DFT results

LDA run on AlRuCrHf (F4̄3m, no. 216), spins up-up-down-down finished: largest on-site spin moment = 2.321 μ_B, relative energy (ferromagnetic start = 0) = 150.3 meV per Cr atom
PBEsol run on Mo₈Cu (I4/mmm, no. 139) finished: density of states N(E) averaged over approximately EF ± 0.2 eV = 0.787 states/eV per atom, polycrystalline shear modulus in the Voigt-Reuss-Hill approximation = 86.82 GPa, E_VRH = 234.2 GPa, single-crystal elastic constant C11 = 347.2 GPa, single-crystal elastic constant C12 = 230.2 GPa, single-crystal elastic constant C13 = 186.2 GPa
HSE06 run on RhZrLiGe (F4̄3m, no. 216) (remark: doubtful) finished: hole eff. mass (directional harmonic avg.) = 0.829 m_0
TASK run on Hg₆Se₅Te (P3̄m1, no. 164) (remark: doubtful) finished: density of states N(E) averaged over approximately EF ± 0.4 eV = 0.374 states/eV per atom